(010)-oriented monoclinic AgScF4 surface (P21/c), 10.3 Å slab
functional: r2SCAN
VBM depth below vacuum: 6.7 eV

SiSTe (P21/c), sheet, 1 layer
functional: rev-vdW-DF2
VBM depth below vacuum: 5.7 eV

Cd2Hg2ZnSe5 (I-4m2), (100) surface, 6.4 Å film
functional: r2SCAN
VBM depth below vacuum: 5.4 eV

(10-11)-oriented rhombohedral potassium niobate surface (R-3), 9.1 Å slab
functional: HSE06
VBM depth below vacuum: 6.9 eV

(001)-oriented orthorhombic Pd3K2Te4 surface (Fmmm), 20.2 Å slab
functional: r2SCAN
VBM depth below vacuum: 3.7 eV

(010)-oriented monoclinic gallium(III) sulfide surface (Cm), 7.3 Å slab
functional: HSE06
remark: doubtful: the cells may differ in a second way, such as a distortion that only some of them made, so their differences needn't come from the stated change
VBM depth below vacuum: 7.1 eV

As2S2Se, phosphorus replacing arsenic (site 2 of 2) in a sheet, 1 in every 8 substituted
functional: HISS
remark: doubtful
VBM depth below vacuum: 6.5 eV

ScSiSe3, nanosheet
functional: SG4
VBM depth below vacuum: 5.9 eV

Pt2Hf2S3Se5, nanosheet
functional: HSEsol
remark: doubtful
VBM depth below vacuum: 6.1 eV

(110)-oriented orthorhombic Cd2OS surface (Cmc21), 3.5 Å slab
functional: PBEsol
VBM depth below vacuum: 5.9 eV

(010)-oriented monoclinic Ni3TlO6 surface (C2/m), 16.9 Å slab
functional: r2SCAN
VBM depth below vacuum: 5.8 eV

(100)-oriented monoclinic Zn2Hg3Te5 surface (C2), 10.0 Å slab
functional: r2SCAN
VBM depth below vacuum: 5.5 eV

Hg2ZnSTe2 (P3m1), (11-20) surface, 6.5 Å film
functional: HSEsol
VBM depth below vacuum: 5.8 eV

Ge2SnF8, neutral F vacancy (site 1 of 3) in a sheet, 33-atom cell
functional: LDA
remark: doubtful
VBM depth below vacuum: 6.2 eV

SnZnO2 (Pm), (010) surface, 8.5 Å film
functional: vdW-DF2
VBM depth below vacuum: 4.9 eV

InSe2 (C2/m), sheet, 1 layer
functional: LDA
VBM depth below vacuum: 5.6 eV

(11-20)-oriented trigonal AlGeO3 surface (P-31m), 4.8 Å slab
functional: r2SCAN
VBM depth below vacuum: 7.6 eV

OsTaSb, (110)-oriented film, ≈13-Å-thick layer, indices in the ordered crystal's lattice basis
functional: HSE06
VBM depth below vacuum: 4.4 eV

CsKSiH6 (F-43m), (110) surface, 8.6 Å film
functional: HISS+SOC
VBM depth below vacuum: 5.3 eV

Mn2CoO6, neutral O vacancy (next to 1 Co and 2 Mn) in a sheet, 27-atom cell
functional: HISS
remark: not the ground state; doubtful: the cell's symmetry or starting geometry may have kept it from a lower structure
VBM depth below vacuum: 9.6 eV

(11-20)-oriented rhombohedral silver aluminium sulfide surface (R-3m), 12.3 Å slab
functional: r2SCAN
VBM depth below vacuum: 6.1 eV

Sn4PtS3Se7 (Cm), sheet, 2 layers
functional: HSE06
remark: doubtful
VBM depth below vacuum: 6.5 eV

monoclinic AgNCO (P21/m), nanosheet, 3 monolayers
functional: HISS
VBM depth below vacuum: 8.7 eV

(100)-oriented tetragonal VTiO4 surface (I41md), 9.7 Å slab
functional: HSE06
VBM depth below vacuum: 5.5 eV

rhombohedral CdAt2 (R-3m), nanosheet, 2 monolayers
functional: MGGAC
VBM depth below vacuum: 6.4 eV

(001)-oriented monoclinic dicalcium silicate surface (C2/c), 11.9 Å slab
functional: MVS
VBM depth below vacuum: 6.9 eV

W2Ca3N6, (101)-oriented film, slab thickness of about 8 Å, indexed in the ordered cell, N atoms nearest the surface replaced with P
functional: PBEsol
VBM depth below vacuum: 5.1 eV

SnGe (P63mc), (10-10) surface, 7.5 Å film, hydrogen-capped
functional: LDA
VBM depth below vacuum: 4.6 eV

monoclinic SnPdS4 (P2/m), nanosheet, layer count 1
functional: MS-B86bl
VBM depth below vacuum: 6.3 eV

Y2CF2, (11-20)-oriented film, slab thickness of about 7 Å, indexed in the ordered cell, Y atoms nearest the surface replaced with Bi
functional: HSEsol
VBM depth below vacuum: 4.1 eV

rhombohedral Bi2Se2Te (R3m), nanosheet, 2 monolayers
functional: rVV10
remark: doubtful
VBM depth below vacuum: 5.2 eV

(0001)-oriented rhombohedral SnAgCl3 surface (R-3), 12.0 Å slab
functional: MGGAC
VBM depth below vacuum: 7.0 eV